C14H12N2O4 (P-1), (001)-plane biaxial strain: +1.6% / HSE06+D3 (remark: doubtful: the cell may not be fully relaxed) / effective mass of electrons 2.42 m_0
YAl5As5Se (P1) / PET-OMat-S (machine-learned potential) / incompressibility 74 GPa
HfZrTiSiO8 (I-4) / GGA-PBEsol / volume per atom 10.2 Å3/atom
Zr5Cd2C3 (R-3m) / PET-MAD-S 1.6 (machine-learned potential) / incompressibility 113 GPa